Calculated properties

Al2GeS (space group I-42d, no. 122), neutral sulfur vacancy (V_S) / r²SCAN with the RPA's correction / RPA-corrected sulfur vacancy formation energy 4.46 eV